First-principles data

| formula | space group | method | formation energy per atom [eV/atom] |
|---|---|---|---|
| Mn3Ni | P63/mmc, no. 194 | r²SCAN | -0.12 |
| potassium aurate | P21/c, no. 14 | r²SCAN | -0.82 |
| NbFe2Rh3 | Cmmm, no. 65 | r²SCAN | -0.37 |
| YAu3P2 | Cmcm | r²SCAN+rVV10 | -0.58 |